An O atom (bonded to 1 In and 2 Ga; 2.91 Å from the defect) at interstitial H (charge -1; as H on metal; nearest metals Ga at 1.7 Å, Zn at 1.7 Å, Ga at 3.0 Å, In at 3.3 Å and Ga at 3.4 Å) in amorphous InGaZnO4 was studied in r²SCAN (remark: not checked against measurements; a learned potential made the glass; the structure isn't a minimum in HSE06; usually not the lowest form at this charge; without the cell's charged background, about 0.2 eV higher per unit of positive charge; with the core hole its sign may differ), where its O 1s BE shift (initial state only) vs. mean O BE of the defect-free film equals 0.23 eV and its initial-state chemical shift of the O 1s XPS binding energy from the same atom's defect-free value equals 0.17 eV.